| crystal | symmetry | system | method | remark | net unpaired spin inside the atomic Voronoi polyhedron [electrons] |
|---|---|---|---|---|---|
| m-HfO2 | - | C substituting for O paired with La substituting for Hf, charge -2, spin 1/2, on the O site with 4 Hf at a mean 2.20 Å, about C1 symmetry, nucleus: Hf with 6 O at 2.05 to 2.34 Å and 1 C at 2.15 Å, 2.15 Å from the atom with the most spin | DD-PBE0 on HSE06 geometries | - | 0.018 |
| diamond cubic Si | Fd-3m | Se substitutional paired with the Cl interstitial, charge 0, spin 1/2, about Cs symmetry, nucleus: Se with 3 Si at 2.41 to 2.47 Å and 1 Cl at 2.69 Å, part of the defect, 2.46 Å from the atom with the most spin | DD-PBE0 on HSE06 geometries | probably depends on the cell's size; sensitive to the k-mesh | 0.037 |
| 4H-SiC | P6_3mc | S substituting for C paired with the F interstitial, 4H polytype, charge 0, spin 1/2, on the hexagonal site of C, about Cs symmetry, nucleus: F with 3 Si at 1.88 to 1.95 Å, part of the defect, 4.38 Å from the atom with the most spin | PBEsol on HSE06 geometries | probably depends on the cell's size; a mean over unlike nuclei or directions | 0.004 |
| β-Si3N4 | P6_3/m | Hf substituting for Si paired with a N vacancy, charge -2, spin 1/2, on the N site with 3 Si at a mean 1.74 Å, about Cs symmetry, nucleus: Si with 3 N at 1.80 to 1.82 Å, 2.62 Å from the atom with the most spin, mean of 2 alike | r2SCAN on HSE06 geometries | - | 0.099 |
| HfZrO4 | Pc | Mg on Hf's site next to Sr on Hf's site, polar orthorhombic phase, Hf and Zr in alternate (001) planes, charge -1, spin 1/2, about C1 symmetry, nucleus: Hf with 7 O at 2.05 to 2.27 Å, 4.56 Å from the atom with the most spin | r2SCAN on HSE06 geometries | this charge is never the stable one | 0.000 |
| 2H-AlN | - | Hf substituting for Al paired with Hf substituting for Al, charge -1, spin 1/2, about Cs symmetry, nucleus: N with 2 Al at 1.77 to 1.83 Å and 2 Hf at 2.09 Å, 2.09 Å from the atom with the most spin | r2SCAN on HSE06 geometries | - | 0.061 |
| baddeleyite (ZrO2) | - | C substituting for O paired with Y substituting for Zr, charge 0, spin 1/2, on the O site with 3 Zr at a mean 2.09 Å, about C1 symmetry, nucleus: Y with 6 O at 2.17 to 2.36 Å and 1 C at 2.87 Å, part of the defect, 2.87 Å from the atom with the most spin | r2SCAN on HSE06 geometries | - | 0.001 |
| C | Fd-3m | Co on C's site, charge -1, spin 1, about C3v symmetry, nucleus: C with 3 C at 1.49 to 1.52 Å and 1 Co at 1.76 Å, 1.76 Å from the atom with the most spin, mean of 3 alike | r2SCAN on HSE06 geometries | - | 0.164 |